Calculations on silver incorporated on the hafnium sublattice in baddeleyite-type HfO2 (charge -2, spin 1/2, about C1 symmetry, nucleus: Hf with 7 O at 1.97 to 2.25 Å, 3.82 Å from the atom with the most spin) with PBEsol on HSE06 geometries yield a spin density integrated over the atom's Voronoi cell of 0.009 electrons.

Calculations on a gallium–fluorine defect pair (Ga_Si–F_i) in 4H-SiC in No. 186 (4H polytype, charge -1, spin 1/2, on the hexagonal site of Si, about C1 symmetry, nucleus: C with 4 Si at 1.87 to 1.89 Å, 2.82 Å from the atom with the most spin) with r2SCAN on HSE06 geometries (remark: this charge is never the stable one) yield a spin density integrated over the atom's Voronoi cell of 0.057 electrons.

With DD-PBE0 on HSE06 geometries, we obtain for an yttrium–hydrogen defect pair (Y_Zr–H_i) in monoclinic ZrO2 in No. 14 (charge -1, spin 1/2, about C1 symmetry, nucleus: Zr with 7 O at 2.08 to 2.26 Å, 3.24 Å from the atom with the most spin) (remark: this charge is never the stable one) a spin density integrated over the atom's Voronoi cell of 0.158 electrons.